Computed values

single Rh-for-Ni substitution 1.4 Å under the terminating Al plane of NiAl(100) by rev-vdW-DF2 (remark: this method missed its lab check on pure metals; the clean slab may be magnetic) -> energy to replace one nickel atom with rhodium, using solid rhodium and ferromagnetic solid nickel as reservoirs -0.72 eV
Zn substituting for one Al atom in the top layer of Al/Ru-terminated RuAl(110) by RPBE on rescaled rev-vdW-DF2 geometries (remark: the same calculation in rev-vdW-DF2 missed its lab check on pure metals) -> substitutional energy of Zn at the Al site (μ_Zn and μ_Al from the pure solids) 1.13 eV, segregation energy E_seg with respect to the same type of site at a depth of 4.2 Å (negative if this site is favoured) -0.52 eV
Ta substituting for Ni in amorphous Ni60Nb40, site average by r²SCAN (remark: not checked against measurements; a learned potential made the glass; only 2 sites gave a value) -> substitutional defect formation energy (bulk Ta and bulk Ni reservoirs) 1.02 eV
one Hf_N substitutional defect at 4.3 Å depth under the TiN(100) surface, Hf displaced from the lattice site after relaxation by rev-vdW-DF2 (remark: this method missed its lab check on pure metals) -> energy to substitute Hf for N, with Hf from Hf(s) and N released as gaseous NH3 minus 3/2 H2 11.29 eV